DFT results

With HSE06 hybrid DFT, we obtain for a Ni interstitial in cubic boron arsenide (zero net charge) a distance from Ni to B (the 4 nearest B) of 2.11 Å, a stretching force constant between Ni and B (the 4 nearest B) of 3.8 eV/Å², a distance from Ni to As (the 6 nearest As) of 2.45 Å and a stretching force constant between Ni and As (the 6 nearest As) of 2.8 eV/Å².
Calculations on a Ni interstitial in c-boron nitride (zero net charge) with DFT (PBEsol) yield a distance from Ni to B (the 4th nearest B) of 1.96 Å.
With r2SCAN meta-GGA, we obtain for a Ni interstitial in zincblende boron phosphide (zero net charge) a distance from Ni to B (the 4 nearest B) of 2.04 Å, a stretching force constant between Ni and B (the 4 nearest B) of 6.5 eV/Å², a distance from Ni to P (the 6 nearest P) of 2.33 Å and a stretching force constant between Ni and P (the 6 nearest P) of 2.7 eV/Å².